In vacancy near the heterointerface of In$_{0.5}$Ga$_{0.5}$As grown pseudomorphically on InP(001), 5.1-Å depth into In$_{0.5}$Ga$_{0.5}$As relative to interface 1, bonded to 4 As atoms by HSE06 hybrid DFT (remark: one site in one model; a metastable level; the defect moves or rebonds away from this site; this method missed its lab check) → Fermi level position above the In$_{0.5}$Ga$_{0.5}$As VBM where the stable charge state changes between +3 and +2 0.28 eV, E$_{CBM}$(In$_{0.5}$Ga$_{0.5}$As) − ε(+3/+2) 0.24 eV, Fermi level position above the InP VBM where the stable charge state changes between +3 and +2 0.74 eV, E$_{CBM}$(InP) − ε(+3/+2) 0.58 eV, Fermi level position above the In$_{0.5}$Ga$_{0.5}$As VBM where the stable charge state changes between 0 and -1 0.31 eV, E$_{CBM}$(In$_{0.5}$Ga$_{0.5}$As) − ε(0/-1) 0.21 eV
In-vacancy defect near the interface between Al$_2$O$_3$ and In$_{0.5}$Ga$_{0.5}$As(110), distance 7.0 Å into In$_{0.5}$Ga$_{0.5}$As from interface 2, (110) lower face of In$_{0.5}$Ga$_{0.5}$As meeting Al$_2$O$_3$, site coordinated by 4 As by r2SCAN meta-GGA (remark: one site in one model; a metastable level in HSE06; the defect moves or rebonds away from this site; the same calculation in HSE06 missed its lab check) → Fermi level position above the In$_{0.5}$Ga$_{0.5}$As VBM where the stable charge state changes between +3 and +2 0.12 eV